Computed values

We ran r²SCAN ΔSCF on r²SCAN+rVV10 geometries on a surface Zn atom (bonded to 3 O, and to N of the adsorbate; 1.2 Å below the adsorbate-free surface's top heavy atom) beside intact adsorbed SiMe3(NMe2) on hydroxylated wurtzite ZnO(0001) (5.6 bridging OH/nm²) (coverage 0.92 × 10¹⁴ cm⁻²) (remark: its lab check passed, but had no case like this; the slab has an unscreened polarization field; a bond of the surface opens) and found that its ΔBE_final(Zn 2p3/2) vs. substrate peak is 0.05 eV.